Computed values

PBEsol gives InGa2Sb3 in P63mc a G$_{H}$ of 23.79 GPa, a VRH Young's modulus of 61.09 GPa, a c$_{11}$ of 79.64 GPa, a c$_{12}$ of 32.95 GPa, a c$_{13}$ of 25.51 GPa and a c$_{33}$ of 97.88 GPa.